DFT results

Task: estimate the r2SCAN+rVV10 result for orthorhombic K3GdP2 in Ibam.
Answer: me* along c 0.39 mₑ, effective mass of electrons along the crystallographic a axis 0.50 mₑ and electron effective mass along the b axis 0.54 mₑ

Q: What does r2SCAN+rVV10 give for TlAgHg2Cl8 in P-1?
A: The me* (24° from [111]) is 0.73 mₑ, the electron effective mass along a direction 15° from [001] is 0.84 mₑ and the me* (6° from [1−10]) is 1.3 mₑ.

Q: What does DFT (r2SCAN) give for Na6AmO6 in R-3?
A: The me* (∥ ab) is 11 mₑ and the me* along c is 20 mₑ.

Q: What does r2SCAN+rVV10 give for triclinic C12H18N4NiO3 in P-1?
A: The me* (20° from [011]) is 1.9 mₑ and the electron effective mass in a direction tilted 6 degrees from the a axis is 5.0 mₑ.

Task: estimate the DFT (r2SCAN) result for monoclinic Eu2AlH7 in C2/c.
Answer: me* (19° from [101]) 0.50 mₑ, me* (13° from [10−1]) 2.7 mₑ and electron effective mass along the b axis 5.5 mₑ

Task: estimate the r2SCAN+rVV10 result for monoclinic K2PbCl8 in C2/m.
Answer: conduction-band effective mass at 24° from the normal to the (001) plane 1.9 mₑ, electron effective mass along the b axis 3.8 mₑ and effective mass of electrons in the [10−1] direction 16 mₑ

Q: What does r2SCAN+rVV10 give for K4CdCl6 in R-3c?
A: The me* (∥ ab) is 0.54 mₑ and the me* along c is 0.52 mₑ.

Q: What does DFT (r2SCAN) give for monoclinic BaHo4Si5O17 in P2_1/m?
A: The me* (7° from [101]) is 0.46 mₑ and the electron mass transverse to that direction is 0.49 mₑ.

Q: What does r2SCAN+rVV10 give for C16H10Se4 in P21/c?
A: The electron effective mass along the b axis is 1.7 mₑ, the me* (8° from [10−1]) is 2.3 mₑ and the conduction-band effective mass at 23° from the normal to the (001) plane is 6.3 mₑ.

Q: What does r2SCAN+rVV10 give for CsNaTiSe3 in Cmcm?
A: The me* along c is 0.43 mₑ, the effective mass of electrons along the crystallographic a axis is 1.0 mₑ and the electron effective mass along the b axis is 11 mₑ.

Task: estimate the r2SCAN+U+rVV10 result for monoclinic KTiSnCl6 in C2/c.
Answer: effective mass of electrons along the crystallographic a axis 9.3 mₑ and electron effective mass along the b axis 18 mₑ

Q: What does DFT (r2SCAN) give for trigonal AcMgReO6 in P312?
A: The me* (∥ ab) is 1.4 mₑ and the me* along c is 1.2 mₑ.

Task: estimate the r2SCAN+rVV10 result for Rb2LiAlBr6 in P-3m1.
Answer: me* (∥ ab) 0.41 mₑ and me* along c 1.4 mₑ

Q: What does r2SCAN+rVV10 give for rhombohedral Ca3Bi2Te6 in R-3m?
A: The me* (∥ ab) is 0.38 mₑ and the me* along c is 1.1 mₑ.

Task: estimate the r2SCAN+U result for triclinic Na3Ni2SnO6 in P-1.
Answer: effective mass of electrons in the [110] direction 1.4 mₑ, me* (28° from [1−11]) 14 mₑ and me* (12° from [1−1−1]) 37 mₑ

Task: estimate the r2SCAN+rVV10 result for orthorhombic Cs2Co2PdSe4 in Fmmm.
Answer: effective mass of electrons along the crystallographic a axis 0.76 mₑ, electron effective mass along the b axis 2.3 mₑ and me* along c 2.3 mₑ